First-principles data

formula  symmetry  method  G [GPa]  E-modulus [GPa]
Ag8Hg16In7TcSe32  P1  r2SCAN+rVV10  11  31
BaLaO  P4/nmm  DFT (PBEsol)  13  33
V12Al3C8  P63/mcm  r2SCAN meta-GGA  160  383
TiNb7Ga24  P4/mmm  r2SCAN meta-GGA  99  238
Mg36TcIr17  P4/mmm  r2SCAN meta-GGA  52  130
Ta5Sb4  I4/m  r2SCAN meta-GGA  59  150
TaVW  Imma  r2SCAN meta-GGA  103  271
GdThBi2  R-3m  r2SCAN meta-GGA  34  86